Simulation summary

r2SCANh run on Hf₃ZrO₈ [Pm] (remark: doubtful: it includes the strain energy of another functional's geometry) finished: mixing energy relative to HfO₂ and ZrO₂ in the Pnma structure = 0.891 meV atom⁻¹
HSE06 run on HfZr₃O₈ [Pm] (remark: doubtful: it includes the strain energy of another functional's geometry) finished: mixing energy relative to HfO₂ and ZrO₂ in the Pnma structure = 0.413 meV atom⁻¹
LDA run on HfZrO₄ [Pmn2₁] (remark: doubtful: it includes the strain energy of another functional's geometry) finished: mixing energy relative to HfO₂ and ZrO₂ in the Pnma structure = 1.722 meV atom⁻¹